Computed values

Calculations on the CsCl-type RuAl(110) / 4 atomic planes of rock-salt TiN(001) / CsCl-type RuAl(110) junction (listed from the bottom up, matched at 7:10:7 surface cells, strained by up to 0.9%, each crystal's close-packed rows turned from the last one's by 9° then 9°) with RPBE (remark: the same calculation in r2SCAN missed its lab check; an idealized interface; a lower structure may exist) yield a W_adh (lower RuAl/TiN interface) of 1.53 J/m^2.